Calculated properties

SeZr in #186
functional: HSE06
remark: doubtful: it includes the strain energy of another functional's geometry
energy relative to the P-6m2 structure: 625.7 meV/atom

HfS in I41md
functional: r2SCAN+rVV10
energy relative to the P-6m2 structure: 26.17 meV/atom